First-principles data

Ag2NbF8 in C2/m by r2SCAN+rVV10 → volume 14.3 Å³ per atom
ZrRh2Si2 in P21/m, #11 by r2SCAN → elastic constant (C11) 305 GPa, elastic constant (C12) 154 GPa, elastic constant (C13) 161 GPa, elastic constant (C22) 277 GPa, elastic constant (C23) 152 GPa, elastic constant (C33) 284 GPa
Be3(PO4)2·2H2O in C2/c, #15 by r2SCAN → bulk modulus 56 GPa
K3CuP2S7 in P21/c by r2SCAN+rVV10 → band centre from the valence band top (filled shells, S 3p) -2.65 eV
HgSnGeO5 in C2/c, #15 by r2SCAN → energy of formation -1.47 eV per atom
Ti6MnAs2 in P-62m, #189 by r2SCAN → net moment 0.39 μB per atom
RaCuAmO2(BO3) in P4bm by r2SCAN+U → sizes of spin moments (with spin-orbit coupling, Cu) 0.51 μB, sizes of spin moments (with spin-orbit coupling, Am) 5.30 μB
Ba2MgGa3Sn4 in P-4m2, #115 by r2SCAN → states at the Fermi level 0.28 per eV per atom
TlCdBr2F in P21/m, #11 by r2SCAN+rVV10 → electron mass within layers 0.39 m_e, electron density of states mass 1.2 m_e, effective density of conduction states at 300 K 3.3e+19 per cm³, distance to the next conduction band 0.19 eV, hole mass 2.2 m_e, hole mass within layers 1.6 m_e
Y7Pt2Se2 in Imm2, #44 by r2SCAN → elastic constant (C11) 123 GPa, elastic constant (C12) 55.5 GPa, elastic constant (C13) 51.7 GPa, elastic constant (C22) 121 GPa, elastic constant (C23) 41.6 GPa, elastic constant (C33) 90.4 GPa
Ba2MgBi2 in Cmc21, #36 by r2SCAN+rVV10 → bulk modulus 30 GPa
RbBiMnF6 in P312, #149 by HSE06 → calculated least direct gap 4.76 eV, calculated band gap with spin-orbit coupling 4.19 eV
HfPd9In2 in P4/mmm, #123 by r2SCAN → energy of formation -0.64 eV per atom
Ca3YZr2N6 in C2/m by r2SCAN → bulk modulus 156 GPa
Ac2H5 in I41/amd, #141 by r2SCAN → absorption of a small sphere in water (400 to 700 nm) 15 μm²/μm³, absorption of a small sphere in water (700 to 1350 nm) 8.0 μm²/μm³
V2MnNiIr2Al2 in P-4m2 by r2SCAN → mean Bader charge (V) 1.12 e, mean Bader charge (Mn) 0.03 e, mean Bader charge (Ni) -0.63 e, mean Bader charge (Ir) -2.78 e, mean Bader charge (Al) 1.96 e
CrFe2B4 in Immm, #71 by r2SCAN → energy of formation -0.29 eV per atom
LiEuAs2O7 in P1, #1 by r2SCAN → electron density of states mass 8.4 m_e, effective density of conduction states at 300 K 6.1e+20 per cm³, distance to the next conduction band of its spin 3.58 eV, distance to the conduction bottom of the other spin 3.32 eV, hole mass 6.4 m_e, hole density of states mass 4.7 m_e
Ba2PtUS6 in I4/m, #87 by r2SCAN+rVV10 → energy of formation -1.62 eV per atom
TlPuTeO6 in C2/m, #12 by r2SCAN shifted to the HSE06 gap → calculated onset above band gap 0.20 eV, onset of direct absorption at 10 per μm 2.81 eV, direct absorption at 589 nm 0.00 per μm, efficiency of an ideal solar cell 0.5 μm thick by direct absorption 13.5 %
NaLiMn(CO3)(PO4) in P21 by r2SCAN+U → field gradient Vzz (C) 3.01 ×10²¹ V/m², field gradient's asymmetry (C) 0.45, field gradient Vzz (P) 1.40 ×10²¹ V/m², field gradient's asymmetry (P) 0.58
CaIrGe2 in Cmcm by r2SCAN → energy of formation -0.62 eV per atom
YAgSb2 in P4/nmm, #129 by r2SCAN → permittivity at 633 nm (ε1) 5.4, permittivity at 633 nm (ε2) 15
Y3Rh9Sn3B2 in P-62m, #189 by r2SCAN → states at the Fermi level 0.31 per eV per atom